Simulation summary

VMo2 (I4/mmm) by DFT (LDA) -> near-Fermi-level density of states (DOS, window half-width ≈ 0.2 eV) 0.531 states/eV per atom, ⟨v_F⟩ 7.021 10⁵ m/s
LiBeSb (P63mc) by DFT-r2SCAN (remark: doubtful: two programs disagree under PBEsol) -> c-axis lattice thermal conductivity at 300 K 10.75 W m-1 K-1